| Crystal | Symmetry | Theory | Result |
|---|---|---|---|
| CaCuF4 | Pnc2 | r²SCAN+U | Bader partial charge averaged over Ca sites 1.70 e; Bader partial charge averaged over Cu sites 1.45 e; Bader partial charge averaged over F sites -0.79 e |
| Yb2Pd2Cd | P4/mbm | DFT-r2SCAN | Bader partial charge averaged over Yb sites 1.38 e; Bader partial charge averaged over Pd sites -1.23 e; Bader partial charge averaged over Cd sites -0.30 e |
| ScCoP | P21/m | DFT-r2SCAN | Bader partial charge averaged over Sc sites 1.55 e; Bader partial charge averaged over Co sites -0.17 e; Bader partial charge averaged over P sites -1.38 e |
| ErPdAl | P-62m | DFT-r2SCAN | Bader partial charge averaged over Er sites 1.57 e; Bader partial charge averaged over Pd sites -2.33 e; Bader partial charge averaged over Al sites 0.76 e |
| ZnRhSnS4 | Imma | DFT-r2SCAN | Bader partial charge averaged over Zn sites 0.92 e; Bader partial charge averaged over Rh sites 0.58 e; Bader partial charge averaged over Sn sites 1.60 e; Bader partial charge averaged over S sites -0.78 e |
| Ca2UHfN4 | P2/m | DFT-r2SCAN | Bader partial charge averaged over Ca sites 1.41 e; Bader partial charge averaged over U sites 2.15 e; Bader partial charge averaged over Hf sites 2.31 e; Bader partial charge averaged over N sites -1.82 e |
| C18H14N2 | C2/c | r²SCAN+rVV10 | Bader partial charge averaged over C sites 0.09 e; Bader partial charge averaged over H sites 0.07 e; Bader partial charge averaged over N sites -1.26 e |
| Sr2PtTiO6 | P21/c | DFT-r2SCAN | Bader partial charge averaged over Sr sites 1.63 e; Bader partial charge averaged over Pt sites 1.66 e; Bader partial charge averaged over Ti sites 2.31 e; Bader partial charge averaged over O sites -1.21 e |
| TlHgScBr6 | P312 | r²SCAN+rVV10 | Bader partial charge averaged over Tl sites 0.73 e; Bader partial charge averaged over Hg sites 0.79 e; Bader partial charge averaged over Sc sites 1.93 e; Bader partial charge averaged over Br sites -0.58 e |
| TiTa2Pd | P4mm | DFT-r2SCAN | Bader partial charge averaged over Ti sites 1.12 e; Bader partial charge averaged over Ta sites 0.09 e; Bader partial charge averaged over Pd sites -1.30 e |
| TaV2W3 | P4/mmm | DFT-r2SCAN | Bader partial charge averaged over Ta sites 0.64 e; Bader partial charge averaged over V sites 0.75 e; Bader partial charge averaged over W sites -0.72 e |
| Nb3CoB7 | Cmcm | DFT-r2SCAN | Bader partial charge averaged over Nb sites 1.44 e; Bader partial charge averaged over Co sites 0.21 e; Bader partial charge averaged over B sites -0.65 e |
| Ca3IrAl3Ge2 | P-62m | DFT-r2SCAN | Bader partial charge averaged over Ca sites 1.33 e; Bader partial charge averaged over Ir sites -3.76 e; Bader partial charge averaged over Al sites 1.28 e; Bader partial charge averaged over Ge sites -2.04 e |
| Sc6Bi5Te | C2/m | r²SCAN+rVV10 | Bader partial charge averaged over Sc sites 1.55 e; Bader partial charge averaged over Bi sites -1.58 e; Bader partial charge averaged over Te sites -1.41 e |
| HgZr(AsO4)2 | C2/m | DFT-r2SCAN | Bader partial charge averaged over Hg sites 1.15 e; Bader partial charge averaged over Zr sites 2.79 e; Bader partial charge averaged over As sites 2.89 e; Bader partial charge averaged over O sites -1.22 e |
| La2Rh2Cd | P4/mbm | DFT-r2SCAN | Bader partial charge averaged over La sites 1.36 e; Bader partial charge averaged over Rh sites -1.20 e; Bader partial charge averaged over Cd sites -0.31 e |
| Y4IrSi3 | Pmm2 | DFT-r2SCAN | Bader partial charge averaged over Y sites 1.57 e; Bader partial charge averaged over Ir sites -2.37 e; Bader partial charge averaged over Si sites -1.31 e |
| RbCdIn2Br5 | I4/mcm | r²SCAN+rVV10 | Bader partial charge averaged over Rb sites 0.85 e; Bader partial charge averaged over Cd sites 0.99 e; Bader partial charge averaged over In sites 0.74 e; Bader partial charge averaged over Br sites -0.66 e |
| GdThB8 | Cmmm | DFT-r2SCAN | Bader partial charge averaged over Gd sites 1.63 e; Bader partial charge averaged over Th sites 1.92 e; Bader partial charge averaged over B sites -0.44 e |
| C14H12N2O2 | Pc | r²SCAN+rVV10 | Bader partial charge averaged over C sites 0.26 e; Bader partial charge averaged over H sites 0.11 e; Bader partial charge averaged over O sites -1.21 e; Bader partial charge averaged over N sites -1.31 e |
| Sc8Ni2Ir | C2/m | DFT-r2SCAN | Bader partial charge averaged over Sc sites 1.26 e; Bader partial charge averaged over Ni sites -3.10 e; Bader partial charge averaged over Ir sites -3.91 e |
| La4SeBr5 | C2/m | r²SCAN+rVV10 | Bader partial charge averaged over La sites 1.46 e; Bader partial charge averaged over Se sites -1.85 e; Bader partial charge averaged over Br sites -0.80 e |
| BaAu4Al | C2/m | DFT-r2SCAN | Bader partial charge averaged over Ba sites 1.38 e; Bader partial charge averaged over Au sites -0.84 e; Bader partial charge averaged over Al sites 1.96 e |
| CmHBr2 | P63/mmc | r²SCAN+rVV10 | ⟨q_Bader⟩(Cm) 1.84 e; Bader partial charge averaged over H sites -0.58 e; Bader partial charge averaged over Br sites -0.63 e |